DFT results

Compound, Space group, Case, measured, Functional, Remark, CBM depth below vacuum [eV]
yttrium tantalate (YTaO4), "P21, #4", "(100) facet, thickness t = 15.3 Å", -, DFT (PBEsol), -, 3.9
tin monoxide (SnO), -, atomically thin sheet, -, DFT (LDA), -, 2.8
silicon phosphide (SiP), -, atomically thin sheet, -, r²SCAN+D3(BJ), -, 4.0
ordered Ga0.5Al0.5P, "R3m, #160", "(11-20) facet, thickness t = 7.8 Å", -, HSE06@PBE, -, 4.0
SnSSe, "P3m1, #156", "atomically thin sheet, 1L", -, revPBE+D3(BJ), doubtful, 5.2
TlGaSeTe, R3m, "sheet, 3 layers", -, DFT (LDA), doubtful, 3.9
ordered Sc2Se1.5Te1.5, -, atomically thin sheet, -, hybrid DFT (HSE06), -, 4.5
SnBiSbTe4, R3m, "sheet, 2 layers", -, rev-vdW-DF2, doubtful, 4.6
GaVC2, "P63mc, #186", "(10-10) facet, thickness t = 14.3 Å", -, optB88-vdW, -, 3.9
Al3P2As, -, "(100) film, about 8 Å thick ({110} on the underlying cubic axes)", -, DFT (r2SCAN), -, 4.3
anhydrite (calcium sulfate), -, "(001) facet, thickness t = 3.5 Å", -, r²SCAN+D3(BJ), -, 1.5
Sc2S2Se, I-4m2, "(100) surface, 5.7 Å film", -, DFT (r2SCAN), -, 5.0
BiSb3Se2Te4, Cm, "(010) surface, 4.2 Å film", -, r²SCAN+D4, -, 3.5
boron nitride (BN), "P-6m2, #187", "atomically thin sheet, 1L", "BN (cubic, F-43m): electron affinity -0.3 eV", DFT (LDA), -, 1.6
monoclinic ZrO2, P21/c, "(100) surface, 15.2 Å film", ZrO2 (phase not stated): electron affinity 2.07 eV, revPBE, -, 3.5
Si2CGe, "P3m1, #156", "(11-20) facet, thickness t = 6.8 Å", -, WC, -, 4.3